[HSE06] PbHgInF₇ (Cm): enthalpy of formation = -2.18 eV/atom